Task: estimate the PET-OMat-S (machine-learned potential) result for a Fe substitutional on Ag (Fe$_{Ag}$) in Ag$_{2}$HgSnSe$_{4}$ [Pmn2$_{1}$, orthorhombic] (1 in 8).
Answer: substitution energy 0.49 eV

Task: estimate the r2SCAN+D3(BJ) result for an Ag substitutional on Cu (Ag$_{Cu}$) in Ba$_{2}$Pd$_{6}$CuP [R$\bar{3}$m, rhombohedral] (1 in 4).
Answer: substitution energy 0.68 eV

Task: estimate the optPBE-vdW result for a W substitutional on Ge (W$_{Ge}$) in Hf$_{3}$Ge$_{2}$ [P4/mbm, tetragonal] (1 in 12) (remark: doubtful: it includes the strain energy of another functional's geometry).
Answer: substitution energy 2.77 eV

Task: estimate the GGA-PBEsol result for a Bi substitutional on Te (Bi$_{Te}$) (site 2 of 2) in RbTe [P$\bar{6}$2m, hexagonal] (1 in 18).
Answer: substitution energy 1.36 eV

Task: estimate the LDA result for a C substitutional on P (C$_{P}$) (site 3 of 3) in InAl$_{3}$P$_{3}$As [Pmm2, orthorhombic] (1 in 12).
Answer: substitution energy 2.71 eV

Task: estimate the r2SCAN+D3(BJ)-ATM result for a P substitutional on O (P$_{O}$) (site 3 of 3) in brownmillerite Ca$_{2}$Al$_{2}$O$_{5}$ (1 in 20).
Answer: substitution energy 7.50 eV

Q: What does GGA-PBEsol give for calcium-site lead (Pb_Ca) in Ca3TlN [Pm-3m] (1 out of 24) (remark: doubtful)?
A: The substitution energy is 1.14 eV.

Q: What does HSE give for Si substituting for Al in Zr5AlSb3 [P63/mcm] (1 in 4)?
A: The substitution energy is -0.98 eV.

Task: estimate the rev-vdW-DF2 result for an In substitutional on Sn (In$_{Sn}$) in cubic antiperovskite Ba$_{3}$SnN (1 in 8).
Answer: substitution energy 0.76 eV

Task: estimate the HSE result for a Li substitutional on Ga (Li$_{Ga}$) in IrGa$_{4}$Al [I4/mcm, tetragonal] (1 in 16) (remark: doubtful).
Answer: substitution energy -0.01 eV

Task: estimate the GGA-PBEsol result for a Zr substitutional on Bi (Zr$_{Bi}$) (6-fold site) in BiO$_{2}$ [C2/c, monoclinic] (1 in 12) (remark: doubtful: it relaxed to a cell whose proportions differ from the given one's by over 8%).
Answer: substitution energy -5.98 eV

Q: What does HSE give for a Sb substitutional on Ge (Sb$_{Ge}$) in LaYGeSe [R3m, rhombohedral] (1 in 7) (remark: doubtful: it includes the strain energy of another functional's geometry)?
A: The substitution energy is -1.02 eV.

Q: What does LDA give for a Cl substitutional on Se (Cl$_{Se}$) (site 2 of 2) in Y$_{5}$SbSe$_{4}$ [C2/m, monoclinic] (1 in 20) (remark: doubtful: it includes the strain energy of another functional's geometry)?
A: The substitution energy is 0.96 eV.

Q: What does r²SCAN give for Ta substituting for Ni in Ni3C [R-3c] (1 in 24)?
A: The substitution energy is -0.24 eV.

Task: estimate the PET-OMat-S (machine-learned potential) result for a Li substitutional on Mg (Li$_{Mg}$) in MgGa$_{2}$Se$_{2}$Te$_{2}$ [C2, monoclinic] (1 in 5).
Answer: substitution energy 0.42 eV

Task: estimate the r2SCAN+D3(BJ)-ATM result for a S substitutional on N (S$_{N}$) in pyrite-type PdN$_{2}$ (1 in 32) (remark: doubtful: it includes the strain energy of another functional's geometry).
Answer: substitution energy -0.33 eV